Simulation summary

Within PBE+D3(BJ), monoclinic Hf₂ZrSe₅Te (space group Cm) (biaxially strained by -1.5% in the (100) plane) is found to have a calculated band gap Eg of 0.0 eV.
An ultrathin sheet of Bi₂Sb₄Se₃Te₆ (biaxial in-plane strain ε = +4%) was studied in r2SCAN meta-GGA, where its calculated band gap Eg equals 0.5 eV.
Within HSE06@PBE, an ultrathin sheet of ordered Sn₀.₅Ge₀.₅S₂ is found to have a calculated band gap Eg of 1.7 eV.
Experiment gives CoGe2 (phase not stated) a band gap of 0 eV (metallic, no gap). CoGe2 (space group Cmmm) was studied in WC, where its calculated band gap Eg equals 0.0 eV.
rhombohedral Pb₃CdSe₄ (space group R3̄m) (at the lattice parameters of Pb₃ZnSe₄) was studied in LAK, where its calculated band gap Eg equals 1.1 eV.
MgCd4Se5 (space group I-4m2) (+1% uniaxial strain along [110]) was studied in vdW-DF-cx, where its calculated band gap Eg equals 0.9 eV.
Within HSEsol, LaSi2NbO8 (space group I-4m2) (on the lattice of YSi2NbO8) is found to have a calculated band gap Eg of 3.8 eV.
Sn2GeSiO8 (space group I-4) was studied in HSE06@PBE, where its calculated band gap Eg equals 3.4 eV.
rhombohedral LiBiSn₂O₆ (space group R3) (pressurized to 8 GPa) was studied in HSE06@PBE, where its calculated band gap Eg equals 3.4 eV.
orthorhombic BaSrRu₂O₆ (space group Amm2) (biaxially strained by +0.5% in the (010) plane) was studied in rSCAN, where its calculated band gap Eg equals 0.0 eV.
Within AM05, trigonal ordered Cd₀.₅Zn₀.₅O (space group P3m1) (ε_biax = -1.5% in the (0001) plane, all other strains zero) is found to have a calculated band gap Eg of 0.0 eV.
Within DFT (PBEsol), a sheet of MoTe2 is found to have a calculated band gap Eg of 1.2 eV.
L10 FeNi (space group P4/mmm) (ε_biax = +2% in the (001) plane, all other strains zero) was studied in DFT-LDA, where its calculated band gap Eg equals 0.0 eV.
monoclinic ordered Si₀.₂₅Ge₀.₇₅O₂ (space group C2) (uniaxial strain ε = +1% along [010]) was studied in r2SCAN meta-GGA, where its calculated band gap Eg equals 4.5 eV.
In experiments on unstrained TiO2 (rutile, P42/mnm), the band gap is 3.03 eV (bulk). rutile TiO2 (space group P42/mnm) (-2% biaxial strain in the (001) plane) was studied in GW (G0W0 from PBE), where its calculated band gap Eg equals 3.2 eV.
Within HSE06@PBE, tetragonal YOCl (space group P4/nmm) is found to have a calculated band gap Eg of 6.4 eV.